Simulation summary

Formula; Case; Method; Remark; Ground-state q_Bader(S) [e]; Bader atomic charge q(S) in the core-hole final state, hole charge counted [e]; Extra electrons in the adsorbate's Bader volumes with the core hole relative to the ground state (overestimate of charge transfer)
pristine α-Al₂O₃(1-102); "S atom (in SH; bonded to H, and to Al of the surface; accepting an H bond from O) of reacted H2S (split into SH (on Al) and H (on O)), adsorbate coverage of 0.82 per nm²"; r²SCAN on r²SCAN+rVV10 geometries; other products may be lower; -0.64; -0.35; 0.21